{"formula": "Sc2Ni3SnGe", "sg": "Pm, #6", "xc": "r²SCAN", "mean distance from Sn to its 7 nearest neighbours [Å]": 2.727, "mean distance from Ge to its 7 nearest neighbours [Å]": 2.608}